When a pair of neutral Li and Ru atoms in vacuum (lowest electronic state found, relative to the separate atoms) is calculated with scalar-relativistic CCSD(T) (remark: not checked against measurements), the energy relative to the separated atoms at R = 0.8 Å is 61.13 eV, the energy relative to the separated atoms at R = 0.9 Å is 37.24 eV, the energy relative to the separated atoms at R = 1 Å is 22.57 eV, the energy relative to the separated atoms at R = 1.1 Å is 13.67 eV, the energy relative to the separated atoms at R = 1.2 Å is 8.380 eV and the energy relative to the separated atoms at R = 1.3 Å is 5.296 eV.
When a single Cu adatom on the Mo(110) surface whose outermost layer is one-quarter In is calculated with r2SCAN+rVV10 (remark: not checked against measurements; the added element's arrangement is assumed), the lowest-barrier direction's hop activation energy is 0.721 eV.
We ran DD-r2SCAN on Rh on Zr's site in monoclinic ZrO2 (P21/c) (in its lowest form at each charge) (remark: not checked against measurements) and found that its (-/3-) thermodynamic transition level above the valence band edge is 4.50 eV, its ∂(ε(-1/-3) − E_VBM)/∂P is 23 meV/GPa and its pressure coefficient of the energy separation from the (-1/-3) level up to the CBM is -21 meV/GPa.
We ran r2SCAN on a-Ga-Zn-O (Ga:Zn = 1:2) containing an H_i defect (charge 0, with H bonded to Zn at 1.85 Å, Zn at 1.86 Å, and 2.37 Å from the nearest O) (remark: a learned potential made the glass) and found that its Bader charge on H is -0.13 e.
We ran optB88-vdW//rev-vdW-DF2 on chlorine transfer from adsorbed SiClOC(CH3)(CHC(CH3)(O)) to the Ru/Si-terminated (110) surface of CsCl-structured RuSi (forming SiOC(CH3)(CHC(CH3)(O))* + Cl*) (remark: the same calculation in rev-vdW-DF2 missed its lab check) and found that its transition-state energy relative to the adsorbed reactant is 0.96 eV.
We ran transition-state theory with Eckart tunneling on r2SCAN-D4//ωB97X-D3(BJ) on the gas-phase formation of MoOF3I and HF from MoOF4 and HI by protonolysis (remark: the same calculation in ωB97M-V missed its lab check on rates; part of the path wasn't followed, so the barrier may be higher) and found that its common logarithm of the high-pressure limiting rate coefficient in cm³ molecule⁻¹ s⁻¹ at 100 °C is -20.0, its common logarithm of the high-pressure limiting rate coefficient in cm³ molecule⁻¹ s⁻¹ at 200 °C is -18.6, its common logarithm of the high-pressure limiting rate coefficient in cm³ molecule⁻¹ s⁻¹ at 300 °C is -17.6 and its common logarithm of the high-pressure limiting rate coefficient in cm³ molecule⁻¹ s⁻¹ at 400 °C is -16.8.
We ran LDA on perovskite SrTiO3 with 1 Ti replaced by Zr in a supercell of 4 formula units ((001) film at +3% biaxial strain, space group P1, pseudocubic axes a ≤ b, single domain at 0 K and fixed strain) (remark: the same calculation in r2SCAN+rVV10 missed its lab check; a very soft mode makes the permittivity uncertain normal to the film; for one orientation of the dopants; the cell is polar, so this may be a frozen ferroelectric's response; omits the quantum motion that keeps real SrTiO3 non-polar) and found that its orientationally averaged static dielectric constant is 68.1, its static εr perpendicular to the film surface is 102, its total (electronic + ionic) dielectric constant along a is 50.1, its static relative permittivity along the b axis is 52.7 and its static dielectric constant along c is 102.
When interstitial silicon (Si_{i}) diffusion in molybdenum mononitride (Pnma, orthorhombic) (axes b < c < a) is calculated with r2SCAN, the net Bader charge of the Si atom in the transition state is 1.64 e, the Si magnetic moment at the saddle point is 0.0 Bohr magnetons, the relaxation volume at the saddle point is 20.2 Å³ and the shortest Si–N separation in the transition-state geometry is 1.62 Å.
When a Ga atom (with a share of the trapped electrons; neighbours O at 1.84, 1.90 and 1.92 Å; nearest metal In at 2.67 Å; 1.55 Å from the defect) at an O vacancy holding one H (charge -1; as H on metal; the missing O was bonded to 2 In and 1 Ga; nearest metals Ga at 1.6 Å, In at 1.9 Å, In at 2.3 Å, In at 3.2 Å and Zn at 3.3 Å) in amorphous In-Ga-Zn-O (In:Ga:Zn = 1:2:1) is calculated with LAK ΔSCF on r2SCAN geometries (remark: not checked against measurements; a learned potential made the glass; metals trap two of the electrons, and in HSE06 such forms are almost never as stable as charge +1; without the cell's charged background, about 0.2 eV higher per unit of positive charge), the EB(Ga 2p) − ⟨EB(Ga 2p, defect-free film)⟩ is -0.40 eV.
When the reaction CH3N(CH2)CHCHNCH3* → CH3N(CH)CHCHNCH3* + H* on Co/Si-terminated CoSi(100) is calculated with RPBE//rev-vdW-DF2, the transition-state energy relative to the adsorbed reactant is 0.43 eV.
When the magnesium-hydrogen pair (Mg_{Si}–H_{i}) in β-silicon nitride (P63/m, hexagonal) (charge 0, Cs symmetry) is calculated with HSE06 at r2SCAN's lattice, the H–N bond length at the defect is 1.028 Å.
We ran HSE06 on r2SCAN geometries on an In atom (bonded to 6 O; 3.28 Å from the defect) at interstitial H (charge -1; as a hydroxyl; nearest metals Ga at 2.5 Å, Ga at 2.5 Å, Zn at 2.6 Å, Zn at 3.0 Å and In at 3.3 Å) in am-InGaZnO4 (remark: such values missed their lab check, which had only other elements; a learned potential made the glass; it may ionize in a larger cell; metals trap two of the electrons, and in HSE06 such forms are almost never as stable as charge +1; includes a lasting rearrangement of the glass) and found that its C_Q (e²qQ/h) of ¹¹⁵In is -219 MHz.
When the gas-phase reaction MoCl3(NH2)2 → MoCl3(NH2) + NH2 is calculated with r2SCAN-D4//PBE0-D3(BJ) (remark: not checked against measurements), the enthalpy of bond dissociation at 298 K is 246.3 kJ mol⁻¹.
When the reaction CCHCHCHC* → CHCHC* + CHC* on Si-terminated Mo3Si(110) is calculated with optB88-vdW//rev-vdW-DF2 (remark: not checked against measurements), the ΔE of reaction with adsorbates at infinite separation is 0.03 eV.
When interstitial Ti in alpha-GeTe (R3m) is calculated with DD-RSH-CAM (remark: a lower state may be missing; spin-orbit coupling matters here, and is left out; a less sure level; may be too deep; less sure for a partly filled d or f shell; a charge may not be stable; this method missed its lab check), the (2+/+) thermodynamic transition level above the valence band edge is 0.46 eV, the (2+/+) thermodynamic transition level below the conduction band edge is 0.08 eV, the (+/0) thermodynamic transition level above the valence band edge is 0.50 eV and the (+/0) thermodynamic transition level below the conduction band edge is 0.04 eV.
When an antiparallel bilayer of PtSe2 on SnS2 in AbC CbA stacking (sites lettered from the bottom, anions in capitals, strained to a common lattice) is calculated with HSE06-D3(BJ) on r2SCAN+rVV10 geometries (remark: not checked against measurements), the potential step (top vacuum minus bottom vacuum) is -40.7 mV.
We ran HSE06 on an N vacancy near the interface of Si3N4 on the polar faces of Al0.25Ga0.75N (2.3 Å into the amorphous Si3N4 from interface 2, the N face, (000-1), of Al0.25Ga0.75N against Si3N4, at a site bonded to 3 Si) (remark: one site in one model; one charge is only metastable; the defect moves or rebonds away from this site; not converged with the cell's size; this method missed its lab check) and found that its Et − Ev (-1/-3), a-Si3N4 is 4.20 eV and its trap level (-1/-3) below EC of a-Si3N4 is 0.24 eV.
When the gas-phase dissociative ionization e⁻ + MoOCl(NMe2) → MoOCl⁺ + NMe2 + 2 e⁻ is calculated with CCSD(T)//ωB97X-D3(BJ) (remark: not checked against measurements; some of this molecule's thresholds have a large triples correction; a ground state's spin is unsure), the thermodynamic threshold (T = 0 K) is 11.75 eV.
We ran a collision-limit estimate on r2SCAN-D4//PBE0-D3(BJ) on the gas-phase reaction Zn(CH2Ph)Cl → ZnCl + CH2Ph (remark: not checked against measurements) and found that its upper-bound log10 k(p→∞) at 200 °C, with k in s⁻¹ is -7.5, its upper-bound log10 k(p→∞) at 300 °C, with k in s⁻¹ is -2.9 and its upper-bound log10 k(p→∞) at 400 °C, with k in s⁻¹ is 0.3.
When rock-salt MgO with 2 Be for Mg in 16 formula units (one quasi-random cell, (111) film clamped to the lattice of TiN, space group P1, pseudocubic axes a ≤ b ≤ c) is calculated with PBEsol on r2SCAN+rVV10 geometries (remark: not checked against measurements), the average Born effective charge of O along the a axis is -1.96 e, the avg. O Born effective charge (BEC, bb component) is -1.96 e and the Born effective charge along c averaged over all O ions is -1.97 e.
When the etch step (*O)2SiF2 + HCl(g) → (*O)SiClF2 + *OH (HCl breaking the Si-O back bond; once the site has reacted with 1 HF) on amorphous SiO2 surface with 1.4 free OH/nm² (at the Si that starts bonded to F at 1.58, F at 1.58, O at 1.59 and O at 1.60 Å, whose 1.60 Å bond breaks, 1.45 nm² cell) is calculated with r2SCAN+rVV10 (remark: one patch of a glass that a learned potential made; one site of one small amorphous model; the surface is metastable, as it has a lower form), the outward supercell dipole with surface-bound products minus that of the starting surface is 0.10 e Å.
When the gas-phase dissociation GaH3(SMe2) → GaH2(SMe2) + H is calculated with r2SCAN-D4//ωB97X-D3(BJ) (remark: not checked against measurements), the 0 K bond dissociation energy is 3.37 eV.
We ran LDA on a rutile TiO2 supercell (8 formula units) with 1 Sn substituting for Ti ((101) film clamped to the lattice of RuO2, space group P-1, the ideal rutile cell's axes) (remark: not checked against measurements; functionals disagree on whether it's polar; for one orientation of the dopants; undoped rutile TiO2 comes out much too soft; includes local shifts around the defects) and found that its ionic polarisation using formal charges is 0.0 μC/cm².
When monoclinic Hf0.5Zr0.5O2, space group P21/c, doped with yttrium (12.5% of cation sites) and containing 3.12% compensating oxygen vacancies (clamped to the polar phase's (001) plane at +2% biaxial strain, in its own lowest orientation, one quasi-random Hf14Zr14Y4O62 cell) is calculated with PBEsol (remark: not checked against measurements), the calculated band gap Eg (counting any defect levels) is 3.6 eV.
We ran PBE0-D3(BJ)//ωB97X-D3(BJ) on the gas-phase dissociative electron attachment e⁻ + SiF3(O2CH) → SiF3⁻ + O2CH (remark: not checked against measurements) and found that its thermodynamic threshold (T = 0 K) is 2.84 eV.
When the gas-phase reaction AlH2(vinyl) → AlH + C2H4 is calculated with CCSD(T)//ωB97M-V (remark: not checked against measurements), the single-step enthalpy barrier at 298 K is 278.0 kJ mol⁻¹.
When molybdenum incorporated on the hafnium sublattice (Mo_{Hf}) in monoclinic hafnia (P21/c, monoclinic) (in its lowest form at each charge) is calculated with DD-r2SCAN (remark: not checked against measurements), the (0/-) thermodynamic transition level above the valence band edge is 4.33 eV, the ∂(ε(0/-1) − E_VBM)/∂P is 42 meV/GPa and the pressure coefficient of the energy separation from the (0/-1) level up to the CBM is -34 meV/GPa.
When YHg intermetallic (Pm-3m, cubic) (r2SCAN structure) is calculated with LAK, the ρ₀λ figure of merit in the constant-mean-free-path approximation is 12.5 ×10⁻¹⁶ Ω m².
When neighbouring upper- and lower-sublayer S vacancies in free-standing monolayer 1T-SnS2 is calculated with HSE06 (remark: such values missed their lab check), the (2+/+) thermodynamic transition level above the valence band edge is 0.67 eV, the (2+/+) thermodynamic transition level below the conduction band edge is 1.85 eV, the Fermi-level position of the +2/+1 charge-state transition, with the vacuum level as zero is -6.77 eV, the (+/0) thermodynamic transition level above the valence band edge is 1.22 eV, the (+/0) thermodynamic transition level below the conduction band edge is 1.30 eV and the Fermi-level position of the +1/0 charge-state transition, with the vacuum level as zero is -6.22 eV.
We ran LAK on r2SCAN geometries on an In atom (neighbours O at 2.07, 2.11, 2.12, 2.16 and 2.16 Å; nearest metal Zn at 2.99 Å; 2.58 Å from the defect) at interstitial H (charge +1; as a hydroxyl; nearest metals Zn at 2.5 Å, Zn at 2.6 Å, In at 2.6 Å, In at 2.6 Å and Zn at 2.8 Å) in amorphous In-Zn mixed oxide with a molar In-to-Zn ratio of 1:2 (remark: such values missed their lab check, which had only other elements; a learned potential made the glass) and found that its C_Q (e²qQ/h) of ¹¹⁵In is 285 MHz and its asymmetry parameter of the nuclear quadrupole interaction is 0.20.
When interstitial N in wurtzite GaN (P63mc) (charge +1, spin 1, about Cs symmetry, nucleus: Ga with 4 N at 1.90 to 1.96 Å, 1.96 Å from the atom with the most spin, mean of 3 alike) is calculated with r2SCAN on HSE06 geometries (remark: the isotropic part lacks core polarization; in a test radical the isotropic part was over 25% off the all-electron value), the A_iso(⁶⁹Ga) is 55.1 MHz and the axial hyperfine coupling constant b of ⁶⁹Ga (with A∥ = a + 2b) is 10.7 MHz.
When a Ga atom (bonded to 4 O; 2.93 Å from the defect) at an O vacancy (charge +2; the missing O was bonded to 1 In, 1 Ga and 2 Zn; nearest metals Zn at 2.0 Å, Zn at 2.3 Å, In at 2.6 Å, Ga at 2.9 Å and Ga at 3.2 Å) in amorphous In-Ga-Zn-O (In:Ga:Zn = 5:1:3) is calculated with r2SCAN (remark: such values missed their lab check; a learned potential made the glass; includes a lasting rearrangement of the glass), the C_Q (e²qQ/h) of ⁷¹Ga is 18.0 MHz and the asymmetry parameter of the nuclear quadrupole interaction is 0.29.